At the GGA-PBEsol level, the (11-20) surface of Ta2W in P-3m1 (9.1 Å film) shows a density of states within about 0.2 eV of the Fermi level of 0.962 states/eV per atom.
At the HSE level, the (010) surface plane of ZrNi5B2 in Immm, orthorhombic (film thickness 15.2 Å) shows a density of states within about 0.2 eV of the Fermi level of 0.279 states/eV per atom.
At the HSE12s level, a thin (110)-oriented layer of MgZrZn2 (roughly 12 Å in thickness, outermost Mg sites occupied by Li) shows a density of states within about 0.2 eV of the Fermi level of 0.510 states/eV per atom.
At the r²SCAN level, the (110) surface plane of B27 titanium monosilicide (film thickness 4.7 Å) shows a density of states within about 0.2 eV of the Fermi level of 0.787 states/eV per atom.
At the r²SCAN+D3(BJ) level, the (110) surface plane of Pd7Al3 in C2/m, monoclinic (film thickness 15.4 Å) shows a density of states within about 0.2 eV of the Fermi level of 0.329 states/eV per atom.
At the AM05 level, the (11-20) surface of Ti2VC in P63/mmc (7.3 Å film) shows a density of states within about 0.2 eV of the Fermi level of 0.837 states/eV per atom.
At the r²SCAN level, the (100) surface plane of Pd8Au2Te in C2/m, monoclinic (film thickness 13.7 Å) shows a density of states within about 0.2 eV of the Fermi level of 0.749 states/eV per atom.
At the r²SCAN level, the (010) surface plane of La6Co2N in C2/m, monoclinic (film thickness 3.8 Å) shows a density of states within about 0.2 eV of the Fermi level of 1.137 states/eV per atom.